Calculated properties

We ran r2SCAN+rVV10 on KY2ThSb2Te2 (R3m) and found that its V/N is 32.8 Å³ per atom.
When HgInAsSe (R3m) is calculated with r2SCAN+rVV10, the modulus of elasticity in shear is 21 GPa and the Young's modulus (Y) is 55 GPa.
When the KAuTe (11-22) surface (P6_3/mmc) is calculated with r2SCAN, the E_surf is 0.28 J/m2.
We ran r2SCAN on Sr2MnTiO6 (P6_3/mmc) and found that its highest magnetic moment on any atom is 2.40 Bohr magnetons, its magnetisation μ0M is 0.00 T and its magnetic energy difference ΔE = E_other − EFM (lowest-energy other order) is -26.4 meV per magnetic atom.
We ran r2SCAN+rVV10 on TlCO3 (R-3) and found that its E_form is -1.25 eV/atom.
When K2Ca9Ni6Ru18P24 (Cmm2) is calculated with r2SCAN, the total magnetic moment per atom is 0.00 μB per atom.
We ran r2SCAN on the layered LiCrO2 (0001) surface (R-3m) (remark: may be polar) and found that its E_surf is 2.59 J/m2.
When the L12 Cu3Al (221) surface is calculated with r2SCAN, the E_surf is 1.67 J/m2.
When Hf3Zr3Ta2O6N2S8 (P1) is calculated with r2SCAN, the bulk modulus B is 152 GPa.
We ran G0W0 with spin-orbit coupling on MgCdAs4 (F222) and found that its calculated bandgap is 1.58 eV.
We ran HSE06+D3 on C3AsN3F8 (C2/c) and found that its total magnetic moment per atom is 0.00 μB per atom.
We ran HSE06 on La2ZnHfO6 (P21/c) and found that its V/N is 13.3 Å³ per atom.
When La4O4NF (P2/m) is calculated with HSE06, the calculated lowest direct bandgap is 3.40 eV and the calculated electronic band gap Eg with SOC included is 3.14 eV.
We ran HSE06 on Ga2HfSe2S2 (R3m) and found that its calculated bandgap is 1.33 eV.
When the (10-10) surface of Na15MgRh8F48 (P312) is calculated with r2SCAN, the E_surf is 0.31 J/m2.
We ran HSE06+D3 on CsZn2AlTe4 (C222_1) and found that its V/N is 31.2 Å³ per atom.
When Zn3Be4O7 (P2_1) is calculated with an optimally tuned hybrid (PBE-based), the optimally tuned αSR is 33.3 % and the mean-square spread of the Wannier orbital chosen for optimal tuning is 0.93 Å².
We ran r2SCAN on NaZr8Al2Sn4N4 (Pm) and found that its bulk modulus B is 77 GPa.
We ran r2SCAN on the (11-21) surface of Na3RhAu2Sn3 (P-62m) and found that its E_surf is 0.63 J/m2.
We ran r2SCAN on Sr3LuScO6 (Cmcm) and found that its total magnetic moment per atom is 0.00 μB per atom.
We ran r2SCAN on Mn3Fe2Si3 (P6_3/mcm) and found that its E_form is -0.36 eV/atom.
When Sr4As2O (P4/nmm) is calculated with r2SCAN, the modulus of elasticity in shear is 26 GPa and the Young's modulus (Y) is 64 GPa.
We ran r2SCAN on MgTi36Si17N18 (P-6m2) and found that its V/N is 12.3 Å³ per atom.
We ran r2SCAN on Sc2HfN3 (P-3m1) and found that its modulus of elasticity in shear is 181 GPa and its Young's modulus (Y) is 431 GPa.
When Mg3Be12Al2N12 (P-31m) is calculated with HISS, the calculated bandgap energy Eg from HISS is 6.34 eV.
When Ru15RhSi16H (I4mm) (NSP calculation) is calculated with r2SCAN, the E_form is -0.56 eV/atom.
When HfTaV2Re2 (Imm2) is calculated with r2SCAN, the bulk modulus B is 246 GPa.
We ran r2SCAN+U on Ba3CuV4(PO4)8 (P1) and found that its bulk modulus B is 63 GPa.
We ran r2SCANh on Zn16Al15Ge2As15S16 (R3m) and found that its calculated bandgap is 1.92 eV.
When La3Bi5O12 (I-43m) is calculated with DD-RSH-CAM with spin-orbit coupling, the calculated bandgap is 4.70 eV.
We ran r2SCAN on the HfWSi (101) surface (Pnma) and found that its vacuum work function is 3.84 eV.
When Ba2Ta15O32 (R-3) is calculated with r2SCAN, the specific surface energy of the easiest face in its most favourable termination is 0.73 J/m2 and the electron work function for the energetically most favorable surface orientation and termination is 4.75 eV.